Al5Ag4 in I4/mmm was studied in PET-OMat-S (machine-learned potential), where its elastic constant C11 equals 88.84 GPa, its elastic constant C12 equals 101.2 GPa, its elastic constant C13 equals 71.12 GPa, its elastic constant C33 equals 119.5 GPa and its elastic constant C44 equals -0.26 GPa. AlCuNiZr in F-43m was studied in EAM (force field), where its elastic constant C11 equals 101.0 GPa, its elastic constant C12 equals 105.2 GPa and its elastic constant C44 equals 50.25 GPa. Within DFT-PBEsol, PdRh2La2 in P4/mbm (remark: doubtful: the cell is unstable against strain in DFT) is found to have an elastic constant C11 of 98.67 GPa, an elastic constant C12 of 139.4 GPa, an elastic constant C13 of 78.47 GPa, an elastic constant C33 of 134.9 GPa and an elastic constant C44 of 15.83 GPa. Within SevenNet-0 (machine-learned potential), AgLaSe2O8 in P-3m1 is found to have an elastic constant C11 of 62.76 GPa, an elastic constant C12 of 50.82 GPa, an elastic constant C13 of 34.96 GPa, an elastic constant C33 of 61.20 GPa, an elastic constant C44 of -1.61 GPa and a highest zone-centre vibration of the computed cell of 835.6 cm⁻¹. Al5CoTaTi3 in P4mm was studied in EAM (force field) (remark: doubtful: it relaxed to a cell whose proportions differ from the given one's by over 8%), where its elastic constant C11 equals 179.0 GPa, its elastic constant C12 equals 39.78 GPa, its elastic constant C13 equals 66.01 GPa, its elastic constant C33 equals 91.30 GPa and its elastic constant C44 equals 32.85 GPa. Within PET-OMat-S (machine-learned potential), CaIn2Ga2 in I4/mmm (remark: doubtful: the cell is unstable against strain in DFT) is found to have an elastic constant C11 of 42.89 GPa, an elastic constant C12 of 48.60 GPa, an elastic constant C13 of 34.94 GPa, an elastic constant C33 of 70.59 GPa and an elastic constant C44 of 9.19 GPa. Within PET-OMat-S (machine-learned potential), GaZnAg in P3m1 is found to have an elastic constant C11 of 77.09 GPa, an elastic constant C12 of 86.61 GPa, an elastic constant C13 of 59.81 GPa, an elastic constant C33 of 109.3 GPa and an elastic constant C44 of 13.92 GPa. AgBa2SbO6 in I4/m was studied in MACE-MPA-0 (machine-learned potential), where its elastic constant C11 equals 163.1 GPa, its elastic constant C12 equals 56.44 GPa, its elastic constant C13 equals 54.32 GPa, its elastic constant C33 equals 104.2 GPa and its elastic constant C44 equals -118.8 GPa.